First-principles data

amorphous In-Ga-Zn-O (In:Ga:Zn = 1:3:2), Ga atom (bonded to 4 O; 3.67 Å from the defect) at an O vacancy holding one H (charge +1; as H on metal; the missing O was bonded to 2 Ga and 2 Zn; nearest metals Zn at 1.7 Å, Ga at 1.9 Å, Ga at 2.3 Å, Zn at 2.4 Å and Ga at 3.4 Å) | HSE06 on r2SCAN geometries (remark: such values missed their lab check; a learned potential made the glass) | quadrupole interaction constant C_Q of the ⁷¹Ga nucleus: -15.1 MHz
amorphous In-Ga-Zn-O (In:Ga:Zn = 2:1:3), O atom (bonded to 4 Zn; 3.70 Å from the defect) at interstitial H (charge -1; as a hydroxyl; nearest metals Zn at 2.3 Å, Zn at 2.4 Å, Zn at 2.5 Å, Zn at 2.6 Å and In at 2.8 Å) | HSE06 on r2SCAN geometries (remark: such values missed their lab check; a learned potential made the glass; metals trap two of the electrons, and in HSE06 such forms are almost never as stable as charge +1; includes a lasting rearrangement of the glass) | ¹⁷O quadrupole coupling constant (C_Q): 2.38 MHz
rhombohedral lanthanum aluminate, rhenium on the aluminum site (Re_{Al}) | DFT-r2SCAN (remark: the spin is unsure) | number of singly occupied orbitals in the +4 charge state: 0.0 | number of singly occupied orbitals in the +3 charge state: 1 | number of singly occupied orbitals in the +2 charge state: 2 | number of singly occupied orbitals in the +1 charge state: 3 | number of singly occupied orbitals in the 0 charge state: 2 | number of singly occupied orbitals in the -1 charge state: 1
pre-reaction complex for the gas-phase abstraction reaction Ta(CH₃)₃Cl₂ + Br → Ta(CH₂)(CH₃)₂Cl₂ + HBr, spin multiplicity 2 | r2SCAN-D4//ωB97X-D3(BJ) (remark: not checked against measurements) | enthalpy minus the summed enthalpies of the isolated reactants, all at 298 K: -14.6 kJ mol⁻¹